First-principles data

Calculations on GeH4 on the bare p(2×2)-reconstructed Si(100) surface with buckled dimers (coverage 0.85 per nm², intact) with r2SCAN+rVV10 (remark: at best metastable, as a reacted form is lower in r2SCAN+rVV10) yield an adsorbate charge state from Bader charge analysis (net charge, electron gain negative) of -0.01 e and a vacuum energy level shift on adsorption of -0.48 eV.

Calculations on benzotriazole adsorbed on hydroxylated monoclinic HfO2(-111), with 2.3 terminal OH and 2.3 bridging OH per nm² (coverage 0.76 per nm², intact) with r2SCAN+rVV10 yield an adsorbate charge state from Bader charge analysis (net charge, electron gain negative) of 0.01 e and a vacuum energy level shift on adsorption of -0.78 eV.

Calculations on iPrOH adsorbed on 4H-SiC(0001), with one H on each top Si atom (coverage 1.02 per nm², intact) with r2SCAN+rVV10 yield an adsorbate charge state from Bader charge analysis (net charge, electron gain negative) of -0.01 e and a vacuum energy level shift on adsorption of 0.07 eV.

Calculations on Ti(CH3CH(CH3)OH)(CH3CH(CH3)O)3(NH) adsorbed on N/Ti-terminated TiN(100) with rev-vdW-DF2 yield a sum of net atomic Bader charges over the adsorbate of -0.91 e, a work function shift on adsorption at 1 adsorbate per 1.34 nm² of -0.48 eV and a highest-frequency harmonic mode of the adsorbate of 3421 cm⁻¹.

Calculations on MoH2(cyclo[CCHCHCHCH])Cp adsorbed on Mo(110) with rev-vdW-DF2 yield a sum of net atomic Bader charges over the adsorbate of -1.25 e, a work function shift on adsorption at 1 adsorbate per 1.75 nm² of -0.73 eV and a highest-frequency harmonic mode of the adsorbate of 3155 cm⁻¹.

With rev-vdW-DF2, we obtain for OH/NiSi(111) with mixed Ni/Si termination a sum of net atomic Bader charges over the adsorbate of -0.81 e, a work function shift on adsorption at 1 adsorbate per 1.16 nm² of -0.10 eV and a highest-frequency harmonic mode of the adsorbate of 3694 cm⁻¹.

Calculations on NbCl5 on clean Co(0001) (coverage 1.19 per nm², intact) with r2SCAN+rVV10 yield an adsorbate charge state from Bader charge analysis (net charge, electron gain negative) of -1.15 e, a ΔΦ of 0.50 eV and an absolute net spin population of the adsorbate from Hirshfeld analysis of 1.25 μ_B.

Calculations on N2 on the bare (101) surface of anatase TiO2 (coverage 0.86 per nm², intact) with r2SCAN+rVV10 yield an adsorbate charge state from Bader charge analysis (net charge, electron gain negative) of 0.01 e and a vacuum energy level shift on adsorption of -0.19 eV.